Task: estimate the r²SCAN+rVV10 result for a free-standing (001) slab of polar orthorhombic (Pca21) Hf0.5Zr0.5O2 with 6 cation layers (polar axis c, Hf and Zr in alternating planes, 1×2 cell, with 2 OH⁻ on the positive face and 2 H⁺ on the negative face, doped with 1 Mg for Hf and 1 O vacancy per 53 Å² cell, dopants in the outermost cation layer at the negative face) (remark: not checked against measurements; includes a lasting rearrangement of the host).
Answer: solution energy of Mg taking up rock-salt MgO and giving off monoclinic HfO2 -0.183 eV per Mg